Calculated properties

crystal	system	functional	remark	activation energy of the defect's diffusivity (charge +1, 100 to 400 °C) [eV]	log10 of the diffusivity's Arrhenius prefactor in cm²/s (charge +1, 100 to 400 °C)
interstitial H in non-crystalline In-Ti oxide of metal ratio In:Ti = 5:1	N = 155 atoms, sample 6	HSE06 (relaxed in HSE06) + transition-state theory with r2SCAN prefactors	a learned potential made the glass; the activation energy is too high, to judge by measurements on In-Ga-Zn oxides	1.32	-0.7
interstitial H in amorphous In-Ga-Sn oxide (In:Ga:Sn = 4:1:1)	155-atom sample no. 2	HSE06 + transition-state theory with r2SCAN prefactors	a learned potential made the glass; the activation energy is too high, to judge by measurements on In-Ga-Zn oxides	1.12	-2.1